Simulation summary

We ran HSE06 hybrid DFT on Ni3Sn-type La3Al and found that its density of electronic states g(E) within roughly 0.2 eV on either side of the Fermi level is 0.894 states/eV per atom.